Relaxed structures from a DFT study of a Ga vacancy near the interface of pseudomorphic Al0.25Ga0.75N on GaN(0001)

They can include metastable forms and reference structures, such as a clean host or a free molecule. Learned potentials proposed many of the starting structures, and made any amorphous part.

A periodic cell (Al20Ga139N160, net moment 3 μB), relaxed in HSE06:
319
Lattice="12.7344 0 0 0 11.0283 0 0 0 25.7721" pbc="T T T"
N -0.001 1.841 0.715
N 3.182 1.839 0.67
N 6.366 1.841 0.714
N 9.55 1.839 0.67
N 1.589 4.595 0.715
N 4.776 4.595 0.714
N 7.956 4.596 0.711
N 11.143 4.595 0.713
N -0.001 7.353 0.67
N 3.183 7.356 0.714
N 6.367 7.353 0.667
N 9.549 7.355 0.711
N 1.593 10.109 0.714
N 4.772 10.109 0.714
N 7.96 10.109 0.713
N 11.14 10.109 0.714
Ga 1.595 0.923 1.338
Ga 4.769 0.923 1.337
Ga 7.963 0.923 1.337
Ga 11.137 0.923 1.337
Ga 3.183 3.672 1.337
Ga 6.367 3.678 1.349
Ga 9.549 3.672 1.336
Ga 1.586 6.437 1.337
Ga 4.78 6.437 1.336
Ga 7.953 6.437 1.335
Ga 11.146 6.437 1.336
Ga -0.001 9.186 1.337
Ga 6.366 9.185 1.336
Ga 9.55 9.191 1.349
Ga 12.733 3.677 1.35
Ga 3.183 9.191 1.351
N 1.593 0.921 3.294
N 4.772 0.921 3.294
N 7.96 0.921 3.293
N 11.14 0.921 3.294
N -0.001 3.677 3.302
N 3.183 3.675 3.294
N 6.366 3.677 3.301
N 9.55 3.675 3.293
N 1.589 6.435 3.294
N 4.776 6.435 3.293
N 7.956 6.435 3.292
N 11.143 6.435 3.293
N -0.001 9.189 3.294
N 3.183 9.191 3.302
N 6.366 9.189 3.293
N 9.55 9.191 3.301
Ga -0.001 1.838 3.931
Ga 3.183 1.839 3.934
Ga 6.366 1.838 3.93
Ga 9.55 1.839 3.933
Ga 1.592 4.596 3.93
Ga 4.774 4.597 3.93
Ga 7.959 4.597 3.93
Ga 11.141 4.597 3.93
Ga -0.001 7.353 3.933
Ga 3.183 7.352 3.93
Ga 6.367 7.353 3.933
Ga 9.55 7.352 3.93
Ga 1.59 10.111 3.931
Ga 4.776 10.111 3.93
Ga 7.957 10.11 3.93
Ga 11.143 10.111 3.93
N 0 1.838 5.887
N 3.183 1.839 5.888
N 6.366 1.838 5.886
N 9.55 1.839 5.888
N 1.591 4.596 5.886
N 4.774 4.596 5.886
N 7.959 4.596 5.886
N 11.142 4.596 5.886
N -0.001 7.353 5.888
N 3.183 7.353 5.886
N 6.367 7.353 5.888
N 9.55 7.353 5.886
N 1.591 10.11 5.887
N 4.775 10.11 5.887
N 7.958 10.11 5.886
N 11.142 10.11 5.886
Ga 1.591 0.919 6.524
Ga 4.775 0.92 6.523
Ga 7.958 0.92 6.521
Ga 11.142 0.92 6.523
Ga 0 3.676 6.522
Ga 3.183 3.677 6.522
Ga 6.366 3.677 6.521
Ga 9.55 3.677 6.522
Ga 1.591 6.434 6.522
Ga 4.774 6.434 6.522
Ga 7.959 6.434 6.522
Ga 11.142 6.434 6.522
Ga -0.001 9.191 6.523
Ga 3.183 9.191 6.523
Ga 6.366 9.191 6.522
Ga 9.55 9.191 6.522
N 1.591 0.919 8.479
N 4.774 0.92 8.478
N 7.958 0.92 8.476
N 11.142 0.92 8.478
N 0 3.676 8.48
N 3.182 3.676 8.477
N 6.366 3.676 8.479
N 9.55 3.677 8.477
N 1.591 6.433 8.478
N 4.774 6.434 8.477
N 7.959 6.434 8.477
N 11.142 6.434 8.477
N 0 9.191 8.478
N 3.182 9.191 8.48
N 6.366 9.192 8.478
N 9.55 9.191 8.479
Ga 0 1.837 9.116
Ga 3.183 1.838 9.113
Ga 6.366 1.837 9.114
Ga 9.55 1.838 9.111
Ga 1.592 4.596 9.115
Ga 4.773 4.596 9.112
Ga 7.96 4.596 9.112
Ga 11.142 4.596 9.112
Ga 0 7.353 9.112
Ga 3.182 7.352 9.114
Ga 6.366 7.353 9.11
Ga 9.551 7.352 9.113
Ga 1.59 10.11 9.117
Ga 4.775 10.111 9.114
Ga 7.957 10.112 9.113
Ga 11.144 10.111 9.115
N 0 1.835 11.073
N 3.183 1.838 11.068
N 6.366 1.835 11.071
N 9.55 1.838 11.065
N 1.594 4.597 11.072
N 4.771 4.596 11.067
N 7.961 4.596 11.069
N 11.142 4.596 11.068
N 0.001 7.353 11.066
N 3.182 7.35 11.07
N 6.367 7.353 11.065
N 9.551 7.351 11.07
N 1.589 10.11 11.074
N 4.776 10.112 11.071
N 7.957 10.114 11.068
N 11.146 10.112 11.071
Ga 1.593 0.919 11.711
Ga 4.773 0.92 11.712
Ga 7.96 0.923 11.711
Ga 11.14 0.921 11.711
Ga 0 3.676 11.698
Ga 3.183 3.674 11.71
Ga 6.364 3.676 11.694
Ga 9.553 3.674 11.705
Ga 1.59 6.435 11.711
Ga 4.774 6.433 11.704
Ga 7.958 6.435 11.7
Ga 11.146 6.433 11.705
Ga -0.001 9.188 11.712
Ga 3.184 9.19 11.701
Ga 6.367 9.192 11.704
Ga 9.55 9.194 11.694
N 0.001 3.675 13.647
N 6.363 3.679 13.639
N 9.547 9.195 13.64
N 1.621 0.934 13.672
N 4.745 0.936 13.672
N 7.988 0.942 13.673
N 11.111 0.938 13.672
N 3.182 3.64 13.671
N 9.554 3.644 13.662
N 4.805 6.446 13.661
N 11.173 6.447 13.662
N 1.562 6.45 13.672
N 7.931 6.45 13.668
N 3.185 9.188 13.65
N 6.371 9.16 13.662
N 12.732 9.155 13.674
Ga 0 1.839 14.287
Al 3.182 1.836 14.274
Ga 6.365 1.845 14.289
Al 9.55 1.844 14.275
Ga 1.59 4.594 14.287
Ga 4.776 4.594 14.286
Ga 7.957 4.605 14.273
Ga 11.144 4.595 14.283
Ga 3.187 7.351 14.291
Al 6.373 7.35 14.251
Ga 9.543 7.351 14.273
Al 12.732 7.35 14.274
Ga 1.593 10.105 14.29
Ga 4.777 10.106 14.291
Ga 7.96 10.112 14.287
Ga 11.137 10.108 14.289
N 6.213 7.443 16.118
N 3.178 1.837 16.171
N 9.558 1.836 16.172
N 0.004 1.874 16.245
N 6.353 1.867 16.248
N 7.926 4.375 16.186
N 1.56 4.577 16.245
N 4.793 4.573 16.246
N 11.183 4.574 16.243
N 0.008 7.35 16.171
N 3.179 7.381 16.248
N 9.727 7.494 16.185
N 1.622 10.088 16.247
N 4.742 10.096 16.248
N 7.988 10.108 16.247
N 11.118 10.105 16.247
Ga 1.598 0.918 16.849
Al 0.006 3.673 16.846
Al 3.186 9.185 16.845
Ga 12.732 9.179 16.849
Ga 4.758 0.92 16.852
Ga 7.963 0.939 16.85
Ga 11.143 0.93 16.852
Ga 3.174 3.664 16.851
Al 6.328 3.665 16.864
Ga 9.579 3.669 16.864
Ga 1.587 6.434 16.851
Ga 4.777 6.417 16.867
Ga 11.166 6.416 16.864
Ga 6.382 9.2 16.867
Al 9.543 9.232 16.864
N -0.001 3.677 18.74
N 6.355 3.672 18.747
N 3.181 9.19 18.739
N 9.55 9.204 18.746
N 1.623 0.938 18.808
N 4.737 0.94 18.81
N 7.99 0.943 18.81
N 11.112 0.94 18.81
N 3.18 3.639 18.81
N 9.559 3.635 18.812
N 4.796 6.449 18.815
N 11.183 6.448 18.811
N 1.558 6.45 18.809
N 6.363 9.166 18.814
N 12.733 9.152 18.808
N 7.927 6.452 18.983
Ga 0.001 1.848 19.415
Al 3.18 1.839 19.413
Ga 6.362 1.842 19.417
Al 9.552 1.836 19.414
Ga 1.583 4.592 19.415
Ga 4.776 4.592 19.423
Ga 7.952 4.572 19.395
Ga 11.151 4.591 19.421
Al 0.003 7.354 19.413
Ga 3.176 7.362 19.416
Al 6.341 7.368 19.402
Ga 9.568 7.371 19.394
Ga 1.597 10.106 19.412
Ga 4.761 10.111 19.415
Ga 7.963 10.111 19.422
Ga 11.14 10.111 19.416
N 3.181 1.84 21.303
N 9.551 1.838 21.303
N 0.001 7.354 21.302
N 6.357 7.359 21.301
N 0 1.877 21.372
N 6.364 1.874 21.373
N 1.558 4.577 21.373
N 4.804 4.577 21.377
N 7.925 4.569 21.369
N 11.175 4.577 21.375
N 3.18 7.391 21.373
N 9.557 7.395 21.368
N 1.623 10.092 21.37
N 4.739 10.093 21.373
N 7.99 10.094 21.376
N 11.111 10.094 21.372
Ga 1.598 0.924 21.975
Ga 4.764 0.925 21.977
Ga 7.965 0.926 21.977
Ga 11.135 0.925 21.977
Al -0.001 3.677 21.978
Ga 3.18 3.668 21.978
Al 6.365 3.676 21.976
Ga 9.549 3.668 21.975
Ga 1.582 6.438 21.977
Ga 4.779 6.439 21.976
Ga 7.95 6.439 21.955
Ga 11.15 6.44 21.975
Ga -0.001 9.183 21.976
Al 3.181 9.191 21.977
Ga 6.364 9.185 21.976
Al 9.551 9.193 21.975
N 1.625 0.94 23.932
N 4.739 0.94 23.933
N 7.992 0.941 23.933
N 11.107 0.94 23.932
N 3.182 3.637 23.933
N 9.55 3.638 23.931
N -0.001 3.677 23.871
N 6.365 3.677 23.869
N 1.556 6.454 23.933
N 4.808 6.454 23.932
N 7.923 6.454 23.92
N 11.176 6.454 23.931
N -0.001 9.152 23.932
N 3.182 9.191 23.87
N 6.365 9.153 23.932
N 9.55 9.192 23.868
Ga -0.001 1.844 24.534
Al 3.182 1.839 24.544
Ga 6.366 1.845 24.534
Al 9.55 1.84 24.543
Ga 1.586 4.594 24.535
Ga 4.778 4.594 24.533
Ga 7.953 4.596 24.529
Ga 11.146 4.594 24.533
Ga 3.182 7.359 24.534
Al 6.367 7.353 24.538
Ga 9.548 7.357 24.528
Al 12.733 7.353 24.543
Ga 1.595 10.108 24.534
Ga 4.769 10.108 24.534
Ga 7.962 10.108 24.533
Ga 11.137 10.108 24.533

A periodic cell (Al20Ga139N160, net moment 1 μB), relaxed in HSE06:
319
Lattice="12.7344 0 0 0 11.0283 0 0 0 25.7721" pbc="T T T"
N -0.001 1.841 0.717
N 3.182 1.839 0.673
N 6.366 1.841 0.717
N 9.55 1.839 0.673
N 1.589 4.595 0.718
N 4.776 4.595 0.717
N 7.956 4.595 0.712
N 11.144 4.595 0.716
N -0.001 7.353 0.673
N 3.182 7.355 0.718
N 6.367 7.353 0.668
N 9.549 7.355 0.712
N 1.593 10.109 0.717
N 4.772 10.109 0.717
N 7.96 10.109 0.717
N 11.14 10.109 0.717
Ga 1.595 0.923 1.338
Ga 4.769 0.922 1.338
Ga 7.963 0.922 1.337
Ga 11.136 0.922 1.337
Ga 3.183 3.672 1.338
Ga 6.367 3.678 1.348
Ga 9.549 3.672 1.335
Ga 1.586 6.437 1.338
Ga 4.78 6.437 1.335
Ga 7.953 6.437 1.333
Ga 11.145 6.437 1.335
Ga 6.366 9.184 1.335
Ga 9.549 9.19 1.348
Ga 12.733 9.185 1.337
Ga 12.732 3.677 1.351
Ga 3.182 9.191 1.351
N 1.592 0.921 3.296
N 4.772 0.921 3.296
N 7.959 0.921 3.296
N 11.139 0.921 3.296
N 3.182 3.675 3.296
N 6.366 3.677 3.303
N 9.549 3.675 3.294
N 12.733 3.677 3.304
N 1.588 6.435 3.296
N 4.776 6.435 3.295
N 7.956 6.435 3.294
N 11.143 6.435 3.294
N 3.182 9.191 3.304
N 6.366 9.189 3.295
N 9.549 9.191 3.303
N 12.733 9.189 3.296
Ga 3.182 1.839 3.933
Ga 6.366 1.838 3.928
Ga 9.55 1.839 3.932
Ga 12.733 1.838 3.93
Ga 1.591 4.596 3.929
Ga 4.774 4.597 3.929
Ga 7.959 4.597 3.928
Ga 11.14 4.597 3.929
Ga 3.183 7.352 3.929
Ga 6.366 7.353 3.932
Ga 9.549 7.352 3.928
Ga 12.732 7.353 3.932
Ga 1.589 10.111 3.93
Ga 4.775 10.11 3.929
Ga 7.957 10.11 3.928
Ga 11.142 10.11 3.929
N -0.001 1.838 5.887
N 3.182 1.839 5.889
N 6.365 1.839 5.886
N 9.55 1.839 5.888
N 1.591 4.596 5.887
N 4.774 4.596 5.887
N 7.958 4.596 5.887
N 11.141 4.596 5.887
N 3.182 7.353 5.887
N 6.366 7.353 5.889
N 9.549 7.353 5.887
N 12.733 7.353 5.889
N 1.59 10.111 5.887
N 4.774 10.11 5.887
N 7.957 10.11 5.887
N 11.142 10.11 5.887
Ga 1.59 0.919 6.522
Ga 4.774 0.92 6.52
Ga 7.957 0.92 6.518
Ga 11.142 0.92 6.52
Ga -0.001 3.677 6.52
Ga 3.181 3.677 6.52
Ga 6.366 3.677 6.519
Ga 9.549 3.677 6.52
Ga 1.59 6.434 6.52
Ga 4.773 6.434 6.52
Ga 7.958 6.434 6.52
Ga 11.141 6.434 6.52
Ga -0.001 9.192 6.521
Ga 3.182 9.191 6.52
Ga 6.365 9.192 6.52
Ga 9.55 9.191 6.52
N 1.59 0.919 8.479
N 4.773 0.92 8.477
N 7.957 0.921 8.475
N 11.142 0.92 8.477
N -0.001 3.676 8.479
N 3.181 3.676 8.476
N 6.366 3.677 8.479
N 9.549 3.677 8.477
N 1.59 6.433 8.476
N 4.773 6.434 8.478
N 7.958 6.434 8.479
N 11.141 6.434 8.478
N -0.001 9.192 8.477
N 3.181 9.192 8.479
N 6.365 9.192 8.478
N 9.55 9.191 8.48
Ga -0.001 1.838 9.114
Ga 3.181 1.839 9.111
Ga 6.365 1.836 9.111
Ga 9.55 1.838 9.108
Ga 1.591 4.596 9.113
Ga 4.771 4.595 9.107
Ga 7.959 4.596 9.11
Ga 11.142 4.596 9.109
Ga 0 7.354 9.109
Ga 3.18 7.353 9.11
Ga 6.365 7.354 9.108
Ga 9.55 7.353 9.111
Ga 1.589 10.111 9.114
Ga 4.772 10.112 9.11
Ga 7.957 10.113 9.108
Ga 11.144 10.112 9.111
N -0.001 1.836 11.072
N 3.181 1.839 11.066
N 6.365 1.834 11.069
N 9.55 1.837 11.063
N 1.593 4.597 11.071
N 4.768 4.594 11.064
N 7.96 4.597 11.072
N 11.142 4.596 11.066
N 0 7.354 11.063
N 3.179 7.352 11.067
N 6.365 7.354 11.068
N 9.55 7.351 11.072
N 1.588 10.111 11.073
N 4.772 10.113 11.067
N 7.956 10.116 11.064
N 11.146 10.113 11.069
Ga 1.592 0.92 11.71
Ga 4.77 0.921 11.708
Ga 7.96 0.924 11.709
Ga 11.14 0.921 11.709
Ga 0 3.676 11.697
Ga 3.18 3.673 11.709
Ga 6.36 3.674 11.688
Ga 9.555 3.672 11.7
Ga 1.588 6.435 11.708
Ga 4.768 6.431 11.694
Ga 7.957 6.435 11.695
Ga 11.149 6.432 11.7
Ga 3.182 9.191 11.698
Ga 6.365 9.199 11.694
Ga 9.55 9.198 11.689
Ga 12.733 9.189 11.71
N 0 3.676 13.646
N 6.36 3.677 13.635
N 3.184 9.189 13.648
N 9.547 9.198 13.635
N 1.621 0.935 13.672
N 4.743 0.937 13.67
N 7.987 0.942 13.672
N 11.111 0.938 13.67
N 3.182 3.641 13.671
N 9.556 3.643 13.658
N 4.797 6.445 13.651
N 11.175 6.447 13.658
N 1.56 6.45 13.669
N 7.928 6.452 13.68
N 6.368 9.167 13.652
N 12.731 9.155 13.672
Ga 7.957 4.595 14.249
Al 6.357 7.359 14.209
Ga 9.55 7.355 14.249
Ga 0 1.839 14.289
Al 3.181 1.837 14.275
Ga 6.363 1.842 14.288
Al 9.552 1.841 14.275
Ga 1.589 4.595 14.288
Ga 4.774 4.594 14.285
Ga 11.145 4.594 14.284
Ga 3.182 7.352 14.288
Al 12.733 7.351 14.274
Ga 1.592 10.107 14.291
Ga 4.773 10.11 14.288
Ga 7.96 10.113 14.286
Ga 11.139 10.111 14.289
N 6.149 7.479 16.085
N 3.179 1.837 16.17
N 9.559 1.832 16.171
N 0.005 1.875 16.245
N 6.354 1.862 16.246
N 7.928 4.324 16.168
N 1.561 4.578 16.245
N 4.797 4.574 16.244
N 11.182 4.574 16.242
N 0.01 7.351 16.17
N 3.178 7.383 16.245
N 9.771 7.516 16.167
N 1.623 10.089 16.247
N 4.741 10.096 16.245
N 7.989 10.102 16.245
N 11.122 10.105 16.246
Ga 1.599 0.919 16.855
Ga 4.755 0.919 16.86
Ga 7.965 0.937 16.859
Ga 11.147 0.929 16.86
Al 0.008 3.672 16.852
Ga 3.172 3.662 16.857
Al 6.315 3.65 16.882
Ga 9.594 3.655 16.885
Ga 1.586 6.434 16.859
Ga 4.754 6.407 16.889
Ga 11.184 6.409 16.884
Ga 0.001 9.18 16.856
Al 3.184 9.186 16.851
Ga 6.378 9.224 16.888
Al 9.55 9.25 16.882
N 0.001 3.676 18.741
N 3.184 9.189 18.741
N 1.624 0.937 18.81
N 4.74 0.937 18.813
N 7.991 0.94 18.812
N 11.112 0.938 18.813
N 3.181 3.638 18.811
N 9.558 3.634 18.818
N 6.357 3.67 18.752
N 4.802 6.449 18.82
N 11.183 6.449 18.817
N 1.56 6.452 18.812
N 0 9.152 18.81
N 6.366 9.16 18.82
N 9.552 9.202 18.751
N 7.926 6.452 18.88
Ga 0.001 1.847 19.42
Al 3.182 1.838 19.418
Ga 6.367 1.846 19.425
Al 9.55 1.839 19.422
Ga 1.584 4.592 19.42
Ga 4.782 4.591 19.43
Ga 7.953 4.635 19.385
Ga 11.148 4.592 19.428
Al 6.399 7.334 19.397
Ga 9.513 7.338 19.385
Al -0.001 7.353 19.421
Ga 3.184 7.361 19.424
Ga 1.599 10.104 19.417
Ga 4.766 10.104 19.424
Ga 7.966 10.106 19.43
Ga 11.137 10.104 19.425
N 3.182 1.839 21.306
N 9.552 1.835 21.308
N 0.003 7.353 21.308
N 6.353 7.361 21.308
N 0.001 1.877 21.375
N 6.365 1.872 21.379
N 1.559 4.577 21.376
N 4.805 4.576 21.381
N 7.926 4.563 21.375
N 11.176 4.576 21.38
N 3.179 7.391 21.378
N 9.562 7.397 21.374
N 1.623 10.092 21.374
N 4.739 10.093 21.378
N 7.99 10.092 21.381
N 11.113 10.094 21.378
Ga 7.952 6.437 21.941
Ga 1.599 0.924 21.979
Ga 4.766 0.924 21.981
Ga 7.966 0.924 21.982
Ga 11.135 0.924 21.98
Ga 3.183 3.668 21.981
Al 6.371 3.677 21.978
Ga 9.544 3.669 21.976
Al 12.733 3.677 21.982
Ga 1.583 6.438 21.98
Ga 4.784 6.442 21.979
Ga 11.145 6.443 21.975
Ga 0 9.181 21.98
Al 3.182 9.191 21.981
Ga 6.364 9.178 21.979
Al 9.553 9.186 21.977
N 1.625 0.939 23.935
N 4.739 0.939 23.937
N 7.992 0.941 23.937
N 11.108 0.94 23.936
N 3.181 3.636 23.936
N 9.551 3.636 23.935
N 0 3.676 23.874
N 6.364 3.675 23.873
N 1.556 6.453 23.936
N 4.806 6.453 23.937
N 7.923 6.454 23.92
N 11.178 6.453 23.935
N 0 9.151 23.936
N 3.182 9.191 23.874
N 6.365 9.153 23.937
N 9.55 9.193 23.873
Ga -0.001 1.844 24.536
Al 3.182 1.839 24.546
Ga 6.366 1.845 24.536
Al 9.55 1.84 24.545
Ga 1.586 4.593 24.537
Ga 4.779 4.593 24.534
Ga 7.954 4.598 24.525
Ga 11.145 4.594 24.533
Ga 3.183 7.357 24.536
Al 6.369 7.351 24.537
Ga 9.546 7.356 24.525
Al 12.732 7.352 24.545
Ga 1.595 10.107 24.536
Ga 4.77 10.107 24.536
Ga 7.963 10.107 24.534
Ga 11.137 10.107 24.535

A periodic cell (Al20Ga139N160, charge -1, net moment 2 μB), relaxed in HSE06:
319
Lattice="12.7344 0 0 0 11.0283 0 0 0 25.7721" pbc="T T T"
N 0 1.841 0.711
N 3.183 1.838 0.668
N 6.367 1.84 0.711
N 9.55 1.839 0.666
N 1.589 4.594 0.712
N 4.777 4.594 0.711
N 7.957 4.595 0.707
N 11.144 4.595 0.709
N 0 7.353 0.666
N 3.183 7.355 0.712
N 6.367 7.352 0.664
N 9.55 7.355 0.707
N 1.593 10.108 0.712
N 4.773 10.108 0.712
N 7.961 10.108 0.71
N 11.14 10.108 0.71
Ga 1.596 0.922 1.334
Ga 4.77 0.922 1.334
Ga 7.964 0.922 1.332
Ga 11.137 0.922 1.332
Ga -0.001 3.676 1.346
Ga 3.183 3.671 1.334
Ga 6.367 3.677 1.345
Ga 9.55 3.672 1.331
Ga 1.586 6.436 1.334
Ga 4.78 6.436 1.333
Ga 7.954 6.436 1.331
Ga 11.146 6.436 1.331
Ga -0.001 9.185 1.333
Ga 3.183 9.191 1.348
Ga 6.367 9.185 1.332
Ga 9.551 9.19 1.344
N 1.592 0.92 3.291
N 4.772 0.92 3.291
N 7.96 0.921 3.29
N 11.14 0.921 3.29
N -0.001 3.676 3.298
N 3.183 3.674 3.291
N 6.366 3.677 3.297
N 9.55 3.675 3.288
N 1.589 6.435 3.291
N 4.776 6.435 3.29
N 7.956 6.435 3.288
N 11.143 6.435 3.289
N -0.001 9.189 3.29
N 3.183 9.191 3.3
N 6.366 9.189 3.29
N 9.55 9.191 3.297
Ga 3.183 1.838 3.933
Ga 6.367 1.838 3.929
Ga 9.55 1.839 3.931
Ga 12.733 1.838 3.93
Ga 1.591 4.596 3.929
Ga 4.774 4.596 3.929
Ga 7.959 4.596 3.928
Ga 11.14 4.596 3.928
Ga 3.183 7.352 3.93
Ga 6.367 7.353 3.932
Ga 9.55 7.352 3.928
Ga 12.733 7.353 3.932
Ga 1.59 10.11 3.93
Ga 4.776 10.11 3.93
Ga 7.957 10.11 3.929
Ga 11.142 10.11 3.929
N 3.182 1.839 5.886
N 6.366 1.839 5.883
N 9.55 1.839 5.884
N 12.733 1.838 5.884
N 1.591 4.596 5.884
N 4.774 4.596 5.884
N 7.958 4.596 5.882
N 11.141 4.596 5.882
N 3.182 7.353 5.884
N 6.366 7.353 5.885
N 9.55 7.353 5.882
N 12.733 7.353 5.885
N 1.59 10.11 5.884
N 4.775 10.11 5.884
N 7.957 10.11 5.883
N 11.142 10.111 5.883
Ga 1.589 0.919 6.526
Ga 4.775 0.92 6.525
Ga 7.958 0.92 6.524
Ga 11.141 0.92 6.525
Ga 3.182 3.677 6.525
Ga 6.367 3.677 6.524
Ga 9.55 3.678 6.524
Ga 12.732 3.677 6.525
Ga 1.59 6.434 6.525
Ga 4.774 6.434 6.525
Ga 7.958 6.434 6.524
Ga 11.14 6.434 6.524
Ga 3.182 9.191 6.525
Ga 6.366 9.191 6.525
Ga 9.55 9.191 6.524
Ga 12.732 9.191 6.526
N 1.589 0.919 8.478
N 4.774 0.92 8.476
N 7.957 0.921 8.474
N 11.141 0.92 8.476
N 3.181 3.676 8.476
N 6.366 3.677 8.476
N 9.549 3.678 8.474
N 12.732 3.677 8.478
N 1.589 6.434 8.476
N 4.774 6.434 8.476
N 7.958 6.434 8.473
N 11.14 6.434 8.474
N 3.181 9.192 8.478
N 6.366 9.192 8.476
N 9.55 9.191 8.476
N 12.732 9.191 8.476
Ga 3.182 1.839 9.118
Ga 6.367 1.838 9.121
Ga 9.549 1.841 9.12
Ga 12.731 1.838 9.122
Ga 1.59 4.596 9.121
Ga 4.773 4.595 9.117
Ga 7.959 4.598 9.121
Ga 11.138 4.598 9.122
Ga 3.181 7.352 9.118
Ga 6.368 7.352 9.119
Ga 9.549 7.352 9.121
Ga 12.731 7.353 9.12
Ga 1.588 10.11 9.122
Ga 4.774 10.111 9.119
Ga 7.958 10.113 9.119
Ga 11.141 10.111 9.122
N 3.181 1.838 11.068
N 6.366 1.837 11.07
N 9.549 1.841 11.065
N 12.732 1.836 11.073
N 1.591 4.597 11.072
N 4.77 4.595 11.066
N 7.96 4.598 11.066
N 11.138 4.599 11.068
N 3.179 7.351 11.069
N 6.368 7.353 11.067
N 9.549 7.351 11.067
N 12.731 7.354 11.066
N 1.587 10.11 11.075
N 4.774 10.113 11.07
N 7.957 10.116 11.067
N 11.143 10.112 11.071
Ga 1.59 0.92 11.718
Ga 4.774 0.923 11.719
Ga 7.961 0.925 11.722
Ga 11.136 0.922 11.721
Ga 3.182 3.675 11.717
Ga 6.369 3.68 11.711
Ga 9.547 3.679 11.727
Ga 12.728 3.679 11.707
Ga 1.584 6.436 11.718
Ga 4.774 6.431 11.706
Ga 7.964 6.431 11.73
Ga 11.138 6.436 11.727
Ga 3.182 9.19 11.706
Ga 6.369 9.194 11.707
Ga 9.548 9.189 11.712
Ga 12.729 9.188 11.722
N -0.001 3.676 13.649
N 6.36 3.68 13.641
N 9.546 9.197 13.642
N 1.619 0.933 13.674
N 4.743 0.935 13.673
N 7.987 0.946 13.676
N 11.111 0.939 13.673
N 3.179 3.639 13.673
N 9.551 3.648 13.668
N 4.8 6.445 13.658
N 11.17 6.449 13.668
N 1.56 6.45 13.673
N 7.931 6.451 13.674
N 3.184 9.188 13.652
N 6.369 9.165 13.659
N 12.731 9.155 13.677
Al 6.379 7.347 14.225
Al 3.182 1.835 14.277
Ga 12.729 1.842 14.294
Ga 6.368 1.853 14.303
Al 9.55 1.853 14.289
Ga 1.586 4.594 14.293
Ga 4.781 4.589 14.29
Ga 11.135 4.601 14.298
Ga 3.185 7.348 14.292
Al 12.723 7.348 14.288
Ga 1.589 10.104 14.296
Ga 4.778 10.107 14.292
Ga 7.968 10.114 14.293
Ga 11.13 10.107 14.305
Ga 7.953 4.608 14.371
Ga 9.538 7.354 14.371
N 6.162 7.471 16.097
N 3.177 1.83 16.173
N 9.571 1.831 16.178
N 0.012 1.883 16.25
N 7.904 4.437 16.234
N 1.563 4.573 16.25
N 4.794 4.559 16.248
N 0.027 7.345 16.177
N 9.667 7.482 16.233
N 4.742 10.085 16.25
N 7.999 10.11 16.249
N 6.34 1.842 16.255
N 11.178 4.579 16.25
N 3.186 7.375 16.251
N 1.628 10.087 16.252
N 11.137 10.129 16.256
Ga 1.594 0.918 16.848
Ga 4.759 0.914 16.849
Ga 7.974 0.945 16.839
Ga 11.144 0.938 16.85
Ga 3.178 3.657 16.848
Al 6.384 3.669 16.837
Ga 9.515 3.705 16.831
Al 12.726 3.685 16.844
Ga 1.581 6.431 16.848
Ga 11.105 6.454 16.831
Al 3.187 9.178 16.844
Al 9.569 9.183 16.836
Ga 12.726 9.172 16.84
Ga 4.767 6.391 16.866
Ga 6.398 9.222 16.865
N 0.003 3.677 18.743
N 6.352 3.661 18.747
N 3.185 9.184 18.742
N 9.559 9.212 18.747
N 1.624 0.935 18.811
N 4.735 0.932 18.814
N 7.992 0.941 18.811
N 11.119 0.944 18.817
N 3.181 3.635 18.813
N 9.561 3.632 18.811
N 1.564 6.447 18.813
N 4.801 6.444 18.816
N 11.189 6.448 18.81
N 0.004 9.151 18.81
N 6.368 9.164 18.815
N 7.926 6.453 19.052
Ga 0.002 1.85 19.409
Al 3.181 1.836 19.41
Ga 6.364 1.837 19.406
Al 9.556 1.839 19.402
Ga 7.954 4.547 19.376
Ga 1.584 4.589 19.409
Ga 4.783 4.58 19.414
Ga 11.147 4.594 19.401
Al 0.003 7.349 19.402
Ga 3.176 7.356 19.411
Al 6.324 7.378 19.415
Ga 9.591 7.383 19.374
Ga 1.597 10.103 19.405
Ga 4.762 10.109 19.411
Ga 7.976 10.112 19.41
Ga 11.145 10.114 19.405
N 3.183 1.837 21.304
N 9.552 1.836 21.301
N 0.004 7.353 21.3
N 6.356 7.358 21.309
N 0.003 1.876 21.374
N 6.365 1.871 21.373
N 1.56 4.576 21.374
N 4.805 4.575 21.377
N 7.925 4.567 21.366
N 11.177 4.576 21.371
N 3.183 7.389 21.374
N 9.558 7.395 21.365
N 1.626 10.09 21.371
N 4.742 10.09 21.374
N 7.992 10.092 21.374
N 11.115 10.093 21.373
Ga 7.957 6.435 21.95
Ga 1.599 0.922 21.97
Ga 4.767 0.923 21.971
Ga 7.968 0.925 21.968
Ga 11.137 0.924 21.967
Al -0.001 3.677 21.971
Ga 3.182 3.666 21.972
Al 6.367 3.673 21.968
Ga 9.552 3.667 21.962
Ga 1.583 6.437 21.97
Ga 4.778 6.434 21.974
Ga 11.151 6.437 21.962
Ga 0.001 9.181 21.967
Al 3.183 9.189 21.972
Ga 6.369 9.188 21.973
Al 9.554 9.192 21.966
N 1.626 0.938 23.931
N 4.74 0.938 23.931
N 7.993 0.94 23.93
N 11.109 0.939 23.93
N 3.183 3.636 23.932
N 9.551 3.637 23.927
N 0 3.676 23.868
N 6.366 3.675 23.866
N 1.558 6.453 23.931
N 4.809 6.452 23.933
N 7.924 6.453 23.919
N 11.178 6.453 23.927
N 0.001 9.15 23.929
N 3.183 9.19 23.869
N 6.367 9.152 23.932
N 9.551 9.191 23.865
Ga 0 1.843 24.527
Al 3.183 1.837 24.539
Ga 6.367 1.843 24.527
Al 9.551 1.839 24.536
Ga 1.587 4.593 24.529
Ga 4.78 4.591 24.529
Ga 7.955 4.594 24.521
Ga 11.146 4.594 24.524
Al -0.001 7.352 24.536
Ga 3.183 7.357 24.53
Al 6.369 7.351 24.534
Ga 9.55 7.357 24.521
Ga 1.595 10.106 24.529
Ga 4.771 10.107 24.53
Ga 7.965 10.108 24.527
Ga 11.139 10.107 24.526
